Relaxed structures from a DFT study of the reaction CBr4(g) → CBr3* + Br* (dissociative adsorption; CBr3 goes to the In atom and Br to the N atom) at two bonded surface atoms (bare In and bare N) on clean InN(10-10)

They can include metastable forms and reference structures, such as a clean host or a free molecule. Learned potentials proposed many of the starting structures, and made any amorphous part.

A slab (Br4CH16In48N48), relaxed in r2SCAN+rVV10 with the first 48 atoms held:
117
Lattice="14.1508 0 0 0 11.4112 0 0 0 27.5" pbc="T T F"
H 0 5.147 6
H 3.538 5.147 6
H 7.075 5.147 6
H 10.613 5.147 6
H 0 10.852 6
H 3.538 10.852 6
H 7.075 10.852 6
H 10.613 10.852 6
H 0 2.487 6.701
H 3.538 2.487 6.701
H 7.075 2.487 6.701
H 10.613 2.487 6.701
H 0 8.193 6.701
H 3.538 8.193 6.701
H 7.075 8.193 6.701
H 10.613 8.193 6.701
In 0 0 7.658
In 3.538 0 7.658
In 7.075 0 7.658
In 10.613 0 7.658
N 0 2.165 7.658
N 3.538 2.165 7.658
N 7.075 2.165 7.658
N 10.613 2.165 7.658
In 0 5.706 7.658
In 3.538 5.706 7.658
In 7.075 5.706 7.658
In 10.613 5.706 7.658
N 0 7.87 7.658
N 3.538 7.87 7.658
N 7.075 7.87 7.658
N 10.613 7.87 7.658
In 1.769 2.853 8.68
In 5.307 2.853 8.68
In 8.844 2.853 8.68
In 12.382 2.853 8.68
N 1.769 5.018 8.68
N 5.307 5.018 8.68
N 8.844 5.018 8.68
N 12.382 5.018 8.68
In 1.769 8.558 8.68
In 5.307 8.558 8.68
In 8.844 8.558 8.68
In 12.382 8.558 8.68
N 1.769 10.723 8.68
N 5.307 10.723 8.68
N 8.844 10.723 8.68
N 12.382 10.723 8.68
N 1.767 2.128 10.702
N 5.311 2.13 10.704
N 8.844 2.129 10.704
N 12.38 2.131 10.704
In 1.768 5.663 10.729
In 5.31 5.659 10.733
In 8.845 5.659 10.739
In 12.38 5.66 10.735
N 1.767 7.838 10.699
N 5.305 7.836 10.701
N 8.843 7.838 10.708
N 12.386 7.838 10.705
In 1.769 11.359 10.736
In 5.311 11.36 10.735
In 8.843 11.357 10.739
In 12.378 11.36 10.735
In 0 2.838 11.695
In 3.538 2.831 11.693
In 7.078 2.847 11.698
In 10.612 2.847 11.698
In 7.069 8.547 11.708
In 10.616 8.548 11.704
In 0.007 8.558 11.708
In 3.533 8.562 11.698
N 0.005 4.992 11.764
N 3.533 4.984 11.751
N 7.075 5.001 11.772
N 10.615 5.001 11.772
N 3.542 10.715 11.76
N 7.075 10.701 11.77
N 10.612 10.702 11.769
N 14.146 10.711 11.759
N 3.533 7.828 13.746
N 0.004 2.116 13.787
N 3.535 2.111 13.786
N 7.075 2.111 13.781
N 10.614 2.112 13.78
In 3.569 5.683 13.829
N 0.004 7.829 13.775
N 7.066 7.823 13.798
N 10.617 7.824 13.793
In 7.077 5.668 13.891
In 10.612 5.669 13.891
In 14.12 5.683 13.851
In 3.53 11.35 13.883
In 0.01 11.355 13.878
In 7.069 11.363 13.887
In 10.615 11.366 13.885
In 5.309 2.995 14.546
In 8.844 2.994 14.548
In 12.379 2.994 14.548
In 1.771 2.968 14.561
In 5.282 8.687 14.579
In 8.841 8.705 14.555
In 12.393 8.705 14.564
In 1.776 8.653 14.656
N 1.772 5.021 14.789
N 5.299 5.016 14.821
N 8.844 5.014 14.828
N 12.385 5.015 14.831
N 1.766 10.703 14.807
N 5.306 10.721 14.836
N 8.843 10.726 14.826
N 12.385 10.73 14.829
Br 1.969 6.548 16.68
Br 3.757 9.17 17.437
C 2.226 8.068 18.055
Br 0.627 9.181 18.054
Br 2.576 7.351 19.807
